DFT results

At the r²SCAN+D4 level, 1T-NbS2 (P-3m1) shows a net magnetization of 0.0 Bohr magnetons per atom.